We ran LDA on ScGe2SbS5 (space group P3m1) (remark: doubtful: it includes the strain energy of another functional's geometry) and found that its E_form is -0.80 eV per atom.

We ran PET-OMAD-S+D3(BJ) (machine-learned potential) on Mg2AsCl (space group R3m) (remark: doubtful: it relaxed to a cell whose proportions differ from the given one's by over 8%) and found that its E_form is -0.79 eV per atom.